Computed values

Calculations on sodium bismuth disulfide (R-3m, rhombohedral) (at 4.5 GPa) with PBE+D3 yield a bulk modulus of 62 GPa. Calculations on HfTa2C3 (Immm, orthorhombic) with PET-OMAD-S (machine-learned potential) yield a bulk modulus of 283 GPa. Calculations on ordered Ge0.5Sn2.5N4 (Pm, monoclinic) with DFT-PBE yield a bulk modulus of 83 GPa. With PET-MAD-S 1.6 (machine-learned potential), we obtain for K2Te (Fm-3m) a bulk modulus of 14 GPa. Calculations on Sb5Al3P4As4 (P1) with DFT-PBEsol yield a bulk modulus of 22 GPa. With PET-OMat-S (machine-learned potential), we obtain for Ti2Ta2Ru5Ni (P4mm, tetragonal) a bulk modulus of 217 GPa. With PET-OMat-S (machine-learned potential), we obtain for TiNbH4 (R-3m, rhombohedral) a bulk modulus of 157 GPa. With GFN1-xTB (tight binding), we obtain for Sn (Fm-3m) a bulk modulus of 188 GPa. Experimentally, Sn (I41/amd) has a bulk modulus of 58.2 GPa (cast). Calculations on LaLuGa2O6 (P4/mmm) with DFT-PBE yield a bulk modulus of 181 GPa. With DFT-PBEsol, we obtain for MgHgSeTe (R3m) a bulk modulus of 42 GPa. Calculations on Cs2FBr (P4/mmm, tetragonal) with PET-MAD-S 1.6 (machine-learned potential) yield a bulk modulus of 15 GPa. Calculations on VWSi4 (Amm2) with PET-OMat-S (machine-learned potential) yield a bulk modulus of 182 GPa.